With r2SCAN+rVV10, we obtain for rhombohedral Sr1 Zn1 (R-3m, rhombohedral) (remark: metallic, and in good metals electrons carry most of the heat) an electronic thermal conductivity at 300 K from the Wiedemann–Franz law (r2SCAN) of 25 W m-1 K-1, a Pugh's ratio B/G of 2.52, a longitudinal elastic wave velocity (vl) of 2.94 km s⁻¹, a S-wave velocity VS of 1.50 km s⁻¹, an average sound velocity of 1.68 km s⁻¹, a TD of 155 K and a minimum lattice thermal conductivity of 0.32 W m-1 K-1.
Calculations on tetragonal Cu1 Mg2 Zr1 (I4/mmm, tetragonal) with r2SCAN meta-GGA (remark: metallic, and in good metals electrons carry most of the heat) yield a κel at 300 K from the Wiedemann–Franz relation of 20 W m-1 K-1, a Pugh's ratio B/G of 1.79, a longitudinal elastic wave velocity (vl) of 5.32 km s⁻¹, a S-wave velocity VS of 3.01 km s⁻¹, an average sound velocity of 3.34 km s⁻¹, a TD of 372 K and a minimum lattice thermal conductivity of 0.88 W m-1 K-1.
Calculations on tetragonal Hf1 Rh3 Ti2 (P4/mmm, tetragonal) with r2SCAN meta-GGA (remark: metallic, and in good metals electrons carry most of the heat) yield a carrier thermal conductivity LσT at 300 K calculated with PBEsol of 15 W m-1 K-1, a Pugh's ratio B/G of 3.75, a longitudinal elastic wave velocity (vl) of 5.09 km s⁻¹, a S-wave velocity VS of 2.26 km s⁻¹, an average sound velocity of 2.55 km s⁻¹, a TD of 304 K and a minimum lattice thermal conductivity of 0.86 W m-1 K-1.
Calculations on Mg3Rh2CuIn3 (P-62m) with r2SCAN meta-GGA (remark: metallic, and in good metals electrons carry most of the heat) yield a κel at 300 K from the Wiedemann–Franz relation of 39 W m-1 K-1, a Pugh's ratio B/G of 2.42, a longitudinal elastic wave velocity (vl) of 4.46 km s⁻¹, a S-wave velocity VS of 2.31 km s⁻¹, an average sound velocity of 2.58 km s⁻¹, a TD of 294 K and a minimum lattice thermal conductivity of 0.74 W m-1 K-1.
Calculations on hexagonal In3 Rh2 Zr3 (P-62m, hexagonal) with r2SCAN meta-GGA (remark: metallic, and in good metals electrons carry most of the heat) yield a κel at 300 K from the Wiedemann–Franz relation of 26 W m-1 K-1, a Pugh's ratio B/G of 2.14, a longitudinal elastic wave velocity (vl) of 4.93 km s⁻¹, a S-wave velocity VS of 2.64 km s⁻¹, an average sound velocity of 2.95 km s⁻¹, a TD of 324 K and a minimum lattice thermal conductivity of 0.77 W m-1 K-1.
Calculations on cubic Au1 Mn1 Sn1 (F-43m, cubic) with r2SCAN meta-GGA (remark: metallic, and in good metals electrons carry most of the heat) yield a carrier thermal conductivity LσT at 300 K calculated with PBEsol of 67 W m-1 K-1, a Pugh's ratio B/G of 3.22, a longitudinal elastic wave velocity (vl) of 3.64 km s⁻¹, a S-wave velocity VS of 1.71 km s⁻¹, an average sound velocity of 1.92 km s⁻¹, a TD of 207 K and a minimum lattice thermal conductivity of 0.51 W m-1 K-1.
With r2SCAN meta-GGA, we obtain for trigonal Mo4 Nb3 W2 (P-3m1, trigonal) (remark: metallic, and in good metals electrons carry most of the heat) a κel at 300 K from the Wiedemann–Franz relation of 140 W m-1 K-1, a Pugh's ratio B/G of 2.35, a longitudinal elastic wave velocity (vl) of 5.82 km s⁻¹, a S-wave velocity VS of 3.03 km s⁻¹, an average sound velocity of 3.39 km s⁻¹, a TD of 398 K and a minimum lattice thermal conductivity of 1.0 W m-1 K-1.
With r2SCAN meta-GGA, we obtain for trigonal Al2 C1 (P-3m1, trigonal) (remark: metallic, and in good metals electrons carry most of the heat) a carrier thermal conductivity LσT at 300 K calculated with PBEsol of 58 W m-1 K-1, a Pugh's ratio B/G of 1.33, a longitudinal elastic wave velocity (vl) of 9.52 km s⁻¹, a S-wave velocity VS of 5.84 km s⁻¹, an average sound velocity of 6.45 km s⁻¹, a TD of 833 K and a minimum lattice thermal conductivity of 2.2 W m-1 K-1.